DFT results

Crystal & Space group & Case & Functional & Result \\
\hline
Nb2Al2GeSi & Pmma & (001) surface & r2SCAN & electron work function 3.96 eV \\
ordered Hf0.5Zr0.5O2 & No. 50 & - & r2SCAN & magnetization M 0.00 μB/atom \\
Bi10Cu11Sb2S23(0 0 1) surface & No. 6 & - & the study of adsorption in HSE06 (starting from r2SCAN's structures) & energy of sulfur adsorption with the Heyd–Scuseria–Ernzerhof (HSE06) functional -0.29 eV \\
Hf2Ti2RuIr3 & Amm2 & - & OFR2 & computed E_g 0.00 eV \\